Calculated properties

crystal; system; theory; rise of the NH4 (at 6.75 fs) [Å]; rise of the NH4 (at 13.7 fs) [Å]; rise of the NH4 (at 20.83 fs) [Å]; rise of the NH4 (at 28.29 fs) [Å]; rise of the NH4 (at 35.23 fs) [Å]
β-Si3N4(0001) with 6.0 NH2 and 6.0 NH per nm², then modified (added HCl: 2.7 per nm²); recoil ejection of NH4 from the surface, kick along the outward normal to the group NH4 as a whole, which has no covalent bonds to the surface and whose N lies 1.01 Å below the highest atom, 1.50 nm² cell at 0 K, one trajectory after a recoil of 5.961 eV; r²SCAN molecular dynamics; 0.54; 1.07; 1.58; 2.08; 2.53